Calculated properties

Q: What does PET-OMAD-S+D3(BJ) (machine-learned potential) give for BaMg2Sb2 [P-3m1, #164] (under biaxial strain of -1.6% in the (0001) plane)?
A: The total energy per atom referenced to zero strain is 3.850 meV atom⁻¹ and the half-trace of the in-plane stress tensor (compression negative) is -1.311 GPa.

Task: estimate the DFT (PBEsol) result for In [I4/mmm, #139] (under biaxial strain of +0.5% in the (110) plane) (remark: doubtful).
Answer: total energy per atom referenced to zero strain 0.366 meV atom⁻¹

Q: What does bond-order (force field) give for zinc blende GaAs (under biaxial strain of +1.5% in the (111) plane)?
A: The total energy per atom referenced to zero strain is 4.850 meV atom⁻¹ and the half-trace of the in-plane stress tensor (compression negative) is 2.238 GPa.

Q: What does GFN1-xTB (tight binding) give for Ti [P6/mmm] (+0.5% uniaxial strain along [1-100])?
A: The total energy per atom referenced to zero strain is 0.367 meV atom⁻¹ and the longitudinal stress in uniaxial tension (+) or compression (−) is 0.777 GPa.

Task: estimate the MS2 result for ceria (CeO2) [Fm-3m, #225] (under biaxial strain of -0.75% in the (001) plane).
Answer: total energy per atom referenced to zero strain 2.203 meV atom⁻¹ and half-trace of the in-plane stress tensor (compression negative) -3.124 GPa

Q: What does PET-OMAD-S (machine-learned potential) give for cubic Li2S (-1% strain applied along the [111] axis)?
A: The total energy per atom referenced to zero strain is 0.357 meV atom⁻¹ and the longitudinal stress in uniaxial tension (+) or compression (−) is -0.765 GPa.

Q: What does PET-OMAD-S+D3(BJ) (machine-learned potential) give for zinc-blende CdTe [F-43m] (+1.5% biaxial strain in the (001) plane)?
A: The total energy per atom referenced to zero strain is 1.598 meV atom⁻¹ and the half-trace of the in-plane stress tensor (compression negative) is 0.516 GPa.

Q: What does Stillinger-Weber (force field) give for zinc blende ZnSe [F-43m, #216] (-1% strain applied along the [111] axis)?
A: The total energy per atom referenced to zero strain is 0.548 meV atom⁻¹ and the longitudinal stress in uniaxial tension (+) or compression (−) is -0.764 GPa.

Q: What does MEAM (force field) give for fluorite-type PtAl2 [Fm-3m] (+1.5% biaxial strain in the (110) plane)?
A: The total energy per atom referenced to zero strain is 5.027 meV atom⁻¹ and the half-trace of the in-plane stress tensor (compression negative) is 2.794 GPa.

Task: estimate the MACE-MPA-0 (machine-learned potential) result for Ti2Ga [P63/mmc] (-1.5% biaxial strain in the (0001) plane).
Answer: total energy per atom referenced to zero strain 7.770 meV atom⁻¹ and half-trace of the in-plane stress tensor (compression negative) -5.267 GPa

Task: estimate the DFT (PBE) result for rhombohedral KNbO3 (+0.5% strain applied along the [0001] axis).
Answer: total energy per atom referenced to zero strain 0.100 meV atom⁻¹ and longitudinal stress in uniaxial tension (+) or compression (−) 0.802 GPa

Task: estimate the MS2 result for GaBAs2 [P-4m2, #115] (under biaxial strain of -1.2% in the (001) plane).
Answer: total energy per atom referenced to zero strain 3.248 meV atom⁻¹ and half-trace of the in-plane stress tensor (compression negative) -2.394 GPa